r2SCAN+rVV10 run on Sb2TeI(0001) slab [R-3m] finished: valence band maximum below the vacuum level = 4.31 eV
r2SCAN+U run on TiV2O4(310) slab [Fd-3m] finished: valence band maximum below the vacuum level = 3.73 eV
r2SCAN run on Li2RuO3 [C2/m], (10-1) surface finished: valence band maximum below the vacuum level = 4.38 eV
r2SCAN run on LiAsTeO6(0001) slab [P-31c] finished: valence band maximum below the vacuum level = 7.89 eV
r2SCAN+rVV10 run on SrMnS2(101) slab [Pnma] finished: valence band maximum below the vacuum level = 4.85 eV
r2SCAN run on Rb2Mn3O4(001) slab [Ibam] finished: valence band maximum below the vacuum level = 1.37 eV
r2SCAN run on Sc3GaO6(111) slab [Ia-3] finished: valence band maximum below the vacuum level = 6.48 eV
r2SCAN+rVV10 run on Sr7W4O19 [C2/m], (100) surface finished: valence band maximum below the vacuum level = 6.24 eV